First-principles data

cubic ordered AlSb0.25As0.75 (P-43m), +1.5% biaxial strain in the (001) plane, other dimensions held / PBE / mean distance to the nearest neighbour 2.548 Å / shortest distance from Sb to its first shell of neighbours 2.653 Å / longest distance from Sb to its first shell of neighbours 2.653 Å
monoclinic InS3Sb (C2/m), on the lattice of BiSbS3 / PBE+D3(BJ) / mean distance to the nearest neighbour 2.547 Å / mean distance from the In site to its 5 nearest neighbours 2.627 Å
tetragonal NbO4Ti (I-4m2), +1.12% shear strain between [100] and [001] / PBEsol / mean distance to the nearest neighbour 1.984 Å / shortest distance from Ti to its first shell of neighbours 1.979 Å / longest distance from Ti to its first shell of neighbours 2.008 Å
monoclinic AlIn5P6 (Cm), on the lattice of AlGa5P6 / PBE / mean distance to the nearest neighbour 2.338 Å / mean distance from the In site to its 4 nearest neighbours 2.414 Å